First-principles data

We ran rev-vdW-DF2 on an ordered monolayer of the phosphonic acid C2H7O3P (R-PO(OH)2 → RPO3H* + ½ H2, R = ethyl) on unmodified platinum (111) (coverage 5 molecules nm⁻², 1 per surface cell) (remark: not checked against measurements; includes a rearrangement of the surface) and found that its reaction energy per molecule (from the uncoated surface and the gas, negative if favourable) is -0.91 eV and its reaction energy per area (from the uncoated surface and the gas, negative if favourable) is -4.5 eV/nm².
When an ordered monolayer of the phosphonic acid C6H2F5O3P (R-PO(OH)2 → RPO3H* + ½ H2, R = pentafluorophenyl) on unmodified iridium (111) (coverage 3.14 molecules nm⁻², 2 per surface cell) is calculated with optB88-vdW on rev-vdW-DF2 geometries (remark: not checked against measurements; a thicker slab probably binds a little more strongly), the reaction energy per molecule (from the uncoated surface and the gas, negative if favourable) is -1.83 eV.